PBEsol on HSE06 geometries run on alpha-quartz SiO2, complex formed by a Ge substitutional on Si and Cu at an interstitial site, charge 0, spin 1/2, about C1 symmetry, nucleus: Cu with 2 O at 1.93 to 1.98 Å and 1 Ge at 2.33 Å, part of the defect and with the most spin (remark: transition-metal guests' couplings missed their lab check; this charge is never the stable one; the orbital term is left out, and may be large) finished: axial ⁶³Cu hyperfine coupling b (A∥ = a + 2b) = -89.0 MHz
r2SCAN run on amorphous indium gallium zinc oxide with an atomic ratio of In:Ga:Zn = 1:1:2, O atom (bonded to 2 In and 2 Zn; 2.74 Å from the defect) at an O vacancy with one H 3.1 Å away (charge -1; as H on metal; the missing O was bonded to 1 In, 1 Ga and 2 Zn; the metals nearest to the vacant site are In at 1.7 Å, In at 2.1 Å, Zn at 2.2 Å, Ga at 2.7 Å and Zn at 3.2 Å) (remark: not checked against measurements; a learned potential made the glass; metals trap two of the electrons, and in HSE06 such forms are almost never as stable as charge +1; includes a lasting rearrangement of the glass; without the cell's charged background, about 0.2 eV higher per unit of positive charge; with the core hole its sign may differ) finished: initial-state O 1s binding-energy shift (relative to its element's mean in the defect-free film) = 0.19 eV, initial-state O 1s binding-energy shift (relative to the same atom without the defect) = 0.04 eV
r²SCAN ΔSCF on r²SCAN+rVV10 geometries run on distorted cubic TaN(100) without adsorbates, Sn atom (bonded to 4 N, and to N of the surface) of intact adsorbed Sn(NMe2)4, coverage 0.65 per nm² (remark: not checked against measurements; the thin slab distorts; the surface is metastable, as it has a lower form; the slab is probably too thin, so it may be 0.4 eV off; at best metastable, as a reacted form is lower) finished: core-level Sn 3d5/2 binding-energy shift (relative to Sn bonded to 4 N in gaseous Sn(NMe2)4, after adding the adsorbate-free surface's work function) = -1.47 eV, initial-state part of the Sn 3d5/2 shift (relative to Sn bonded to 4 N in gaseous Sn(NMe2)4, after adding the adsorbate-free surface's work function) = 0.98 eV, final-state (screening) part of the Sn 3d5/2 shift (relative to Sn bonded to 4 N in gaseous Sn(NMe2)4, after adding the adsorbate-free surface's work function) = -2.45 eV
HSE06 on r²SCAN+rVV10 geometries run on monolayer HfSe2 on a polar monolayer of α-In2Se3-type Al2Se3, 1×1 on 1×1 cells, the polar layer strained to fit, the polar layer's dipole away from HfSe2, which lies on its sixfold side (remark: not checked against measurements) finished: valence band offset (HfSe2's edge minus the polar layer's) = 1.045 eV, valence band edge of HfSe2 relative to the vacuum below the polar layer = -4.127 eV, conduction band edge of HfSe2 relative to the vacuum below the polar layer = -2.883 eV
ωB97M-V//r²SCAN+rVV10 run on NH2 adsorbate on a GaN(10-10) slab whose top Ga each carry one F and whose top N each carry one H, coverage 1.01 per nm², intact (remark: not checked against measurements) finished: adsorption energy (negative if bound) = -0.62 eV
rev-vdW-DF2 run on atomic ruthenium at the coherent boundary between (111)-oriented Cu and two-layer h-BN, one solute atom per 0.66 nm², matched at 1:1 surface cells, rotated by 0°, BN strained by 0.7% and 0.7% (remark: not checked against measurements; an idealized interface, with no sites tried inside the BN) finished: segregation energy from a substitutional site in bulk Cu (negative if bound) (most stable site) = 0.13 eV
r²SCAN + T-matrix run on 4H-SiC (P63mc), Cd on Si's site, 4H polytype, hexagonal (h) Si site, charge +1, 3 unpaired electrons (remark: not checked against measurements; the defect's scattering is probably a little low; a charged defect's resonance can depend on the cell's size; leaves out scattering by the defect's spin or reorientation) finished: lowest resonant phonon-scattering frequency (sharp or broad, from the scattering phase shifts) = 3.8 THz
rev-vdW-DF2 run on C2H5 adsorbed on Ru(0001) precovered with 1,5-cyclooctadiene at 1.3 molecules per nm², 1.59 nm² cell, cod: 1,5-cyclooctadiene finished: shortest bond from adsorbate C to surface Ru = 2.17 Å, shortest bond from adsorbate H to surface Ru = 1.95 Å, longest C-H bond length within the adsorbate = 1.16 Å, C-C bond length within the adsorbate = 1.53 Å